adsorbate-free W (110) facet, W atom (in C5O5W; bonded to 5 C, and to 3 W of the surface) of reacted W(CO)6 (split into C5O5W (on W) and CO (on W)), surface coverage 0.88 nm⁻² by r2SCAN on r2SCAN+rVV10 geometries (remark: other products may be lower) → Bader charge of W (ground state) 1.23 e, Bader charge of W (with the core hole, counting its charge) 0.82 e, adsorbate's gain of Bader electrons with the core hole (which overstates the charge transfer) 1.08